With r2SCAN, we obtain for SmCuPb (space group P63mc) an interband ε$_{2}$ at 0.5 eV of 1.3, an interband ε$_{2}$ at 0.75 eV of 8.0, an interband ε$_{2}$ at 1 eV of 24, an interband ε$_{2}$ at 1.25 eV of 20, an interband ε$_{2}$ at 1.5 eV of 19 and an interband ε$_{2}$ at 2 eV of 31.

With r2SCAN, we obtain for LaIrAl4 (space group Cmcm) an interband ε$_{2}$ at 0.5 eV of 50, an interband ε$_{2}$ at 0.75 eV of 52, an interband ε$_{2}$ at 1 eV of 39, an interband ε$_{2}$ at 1.25 eV of 32, an interband ε$_{2}$ at 1.5 eV of 28 and an interband ε$_{2}$ at 2 eV of 17.